Within PBEsol+SOC, Hf2Rh6C [Fm-3m] is found to have an electronic DOS in a window of about ±0.2 eV centered on the Fermi energy of 0.647 states/eV per atom. Within hybrid DFT (HSE06), CdHgMgTe3 [I4mm] (at 1 GPa) is found to have an electronic DOS in a window of about ±0.2 eV centered on the Fermi energy of 0.257 states/eV per atom. ZrTa3Al2 [Fmm2] was studied in DFT (r2SCAN), where its electronic DOS in a window of about ±0.2 eV centered on the Fermi energy equals 0.468 states/eV per atom. Within DFT (PBEsol), MnPt2Al [Cmmm] (biaxial ε_∥ = +3%, (010) plane) (remark: not the ground state) is found to have an electronic DOS in a window of about ±0.2 eV centered on the Fermi energy of 0.523 states/eV per atom, an average Fermi velocity of 4.386 10⁵ m/s, a spin polarisation of the electronic states near the Fermi level of -8.09 %, a largest on-site spin moment of 3.715 μB, a M_orb for the most magnetic atomic species of 0.039 μB and an energy relative to the unstrained structure of 15.19 meV per atom. LaPtGa3 [I4mm] was studied in DFT (PBEsol), where its electronic DOS in a window of about ±0.2 eV centered on the Fermi energy equals 0.459 states/eV per atom. Within r2SCAN+SOC, NbSnPtTe6 [R3] (biaxial ε_∥ = -2%, (0001) plane) is found to have an electronic DOS in a window of about ±0.2 eV centered on the Fermi energy of 0.455 states/eV per atom. Within OFR2, Nb2SiC [P63/mmc] is found to have an electronic DOS in a window of about ±0.2 eV centered on the Fermi energy of 0.343 states/eV per atom. PtC [R-3m] (in the PtB lattice) was studied in DFT (LDA), where its electronic DOS in a window of about ±0.2 eV centered on the Fermi energy equals 0.401 states/eV per atom and its average Fermi velocity equals 5.200 10⁵ m/s.